First-principles data

Task: estimate the PBEsol result for Ge1 O5 Sc2 (Cmc21, #36) (remark: doubtful).
Answer: harmonic mean of the directional hole effective masses 1.670 m₀

Q: What does PBEsol give for Cu2 Ga1 In1 O4 (P2/m, #10) (remark: doubtful)?
A: The harmonic mean of the directional hole effective masses is 1.123 m₀.

Task: estimate the HSE06 result for Cu2 Ge1 Mg1 S2 Te2 (Fmm2, #42) (remark: doubtful).
Answer: harmonic mean of the directional hole effective masses 0.442 m₀

Task: estimate the LDA result for Cd1 I6 In1 Tl1 (P312, #149) (remark: doubtful: it relaxed to a cell whose proportions differ from the given one's by over 8%).
Answer: harmonic mean of the directional hole effective masses 0.845 m₀ and frequency of the highest optical mode at Γ in the computed cell 150.0 cm^-1

Q: What does PBEsol give for Ba1 Cl1 Sb1 Sr1 (R3m, #160)?
A: The harmonic mean of the directional hole effective masses is 0.503 m₀, the modulus of rigidity (Hill average) is 11.42 GPa, the E_Hill is 29.47 GPa, the stiffness matrix element C11 is 44.88 GPa and the stiffness matrix element C12 is 21.40 GPa.

Task: estimate the SCAN+rVV10 result for BaPb2Br5Cl (Cm) (remark: doubtful).
Answer: harmonic mean of the directional hole effective masses 3.387 m₀

Q: What does mTASK give for MgCaTe2 (P4/mmm)?
A: The harmonic mean of the directional hole effective masses is 0.375 m₀.

Q: What does r²SCAN give for RbAg2H2F (I4/mmm)?
A: The harmonic mean of the directional hole effective masses is 0.261 m₀.

Task: estimate the PBEsol result for Co4 Ge1 Nb2 Si3 Ta2 (I-42m, #121) (remark: doubtful).
Answer: harmonic mean of the directional hole effective masses 0.606 m₀

Task: estimate the r²SCAN result for Au1 Br4 Cs5 (I4/mmm, #139).
Answer: harmonic mean of the directional hole effective masses 1.006 m₀

Task: estimate the HSE06 result for Ba2 Nb1 O6 Tl1 (I4/m, #87) (remark: doubtful).
Answer: harmonic mean of the directional hole effective masses 0.687 m₀

Q: What does r2SCAN+SOC give for Al1 In2 Lu1 S6 (R3, #146)?
A: The harmonic mean of the directional hole effective masses is 0.974 m₀.

Q: What does r²SCAN give for Pb1 S2 Se2 Sn2 Zn1 (Cm, #8)?
A: The harmonic mean of the directional hole effective masses is 0.373 m₀, the frequency of the highest optical mode at Γ in the computed cell is 265.3 cm^-1 and the ΔE_mix vs. Cm PbSn2ZnS4 and Cm PbSn2ZnSe4 is 6.983 meV atom⁻¹.

Task: estimate the PBEsol result for K1 N1 O3 (R3m, #160) (remark: doubtful).
Answer: harmonic mean of the directional hole effective masses 3.385 m₀

Task: estimate the r2SCAN+rVV10 result for Be4 Cd2 S3 Se3 (P3m1, #156).
Answer: harmonic mean of the directional hole effective masses 0.665 m₀

Task: estimate the PBEsol+D3(BJ) result for CdSnZn2Te4 (I-4).
Answer: harmonic mean of the directional hole effective masses 0.465 m₀

Task: estimate the PBEsol result for Br6 Hf1 Mn1 (R-3, #148).
Answer: harmonic mean of the directional hole effective masses 0.932 m₀, modulus of rigidity (Hill average) 17.57 GPa, E_Hill 42.12 GPa, stiffness matrix element C11 40.59 GPa, stiffness matrix element C12 6.68 GPa and stiffness matrix element C13 16.19 GPa

Task: estimate the r2SCAN+D4 result for Br4 Ca1 K2 (C2/m, #12) (remark: doubtful).
Answer: harmonic mean of the directional hole effective masses 1.439 m₀

Q: What does r²SCAN give for As5 Ga6 Sb1 (Pmm2, #25)?
A: The harmonic mean of the directional hole effective masses is 0.114 m₀.

Task: estimate the PBEsol result for VIrGe (F-43m) (remark: doubtful: the gap is so narrow that the bands may be inverted).
Answer: harmonic mean of the directional hole effective masses 0.863 m₀

Q: What does r²SCAN give for SrCa3S4 (R-3m)?
A: The harmonic mean of the directional hole effective masses is 0.536 m₀.

Q: What does PBEsol give for ZnPtO3 (R3c)?
A: The harmonic mean of the directional hole effective masses is 1.845 m₀, the modulus of rigidity (Hill average) is 80.32 GPa, the E_Hill is 214.0 GPa, the stiffness matrix element C11 is 353.7 GPa, the stiffness matrix element C12 is 187.5 GPa and the stiffness matrix element C13 is 168.6 GPa.

Task: estimate the r2SCAN+D3(BJ)-ATM result for H2InCl5 (P1).
Answer: harmonic mean of the directional hole effective masses 1.975 m₀

Task: estimate the PBEsol result for Ba2 O5 Si1 Sr1 (I4/mcm, #140) (remark: doubtful).
Answer: harmonic mean of the directional hole effective masses 1.109 m₀

Task: estimate the TASK result for Pb3Zn2SeSTe3 (Cm).
Answer: harmonic mean of the directional hole effective masses 0.584 m₀

Q: What does r2SCAN+rVV10 give for F6 Sr1 Ti1 (R-3m, #166)?
A: The harmonic mean of the directional hole effective masses is 2.757 m₀.

Q: What does TASK give for Hg1 Pb3 S3 Se1 (R3m, #160)?
A: The harmonic mean of the directional hole effective masses is 0.516 m₀.

Task: estimate the PBEsol result for Mg1 N2 Sn1 (I-42d, #122) (remark: doubtful: two programs disagree under PBEsol).
Answer: harmonic mean of the directional hole effective masses 0.346 m₀

Task: estimate the PBEsol result for Al1 Cd1 Ga1 S1 Te3 (P1, #1).
Answer: harmonic mean of the directional hole effective masses 0.531 m₀, modulus of rigidity (Hill average) 17.71 GPa, E_Hill 44.78 GPa, frequency of the highest optical mode at Γ in the computed cell 400.0 cm^-1, ν (Hill average) 0.264 and polycrystalline P-wave velocity 3.308 km s⁻¹

Task: estimate the PBEsol result for Au1 Ga1 Hf1 (F-43m, #216).
Answer: harmonic mean of the directional hole effective masses 0.737 m₀, modulus of rigidity (Hill average) 56.10 GPa, E_Hill 148.2 GPa, stiffness matrix element C11 187.8 GPa and stiffness matrix element C12 113.0 GPa

Task: estimate the r²SCAN result for S4 Se2 Te1 Zn7 (Cm, #8).
Answer: harmonic mean of the directional hole effective masses 0.395 m₀

Q: What does LDA give for P2 Sr1 Zn2 (P-3m1, #164) (at p = 12 GPa)?
A: The harmonic mean of the directional hole effective masses is 0.208 m₀.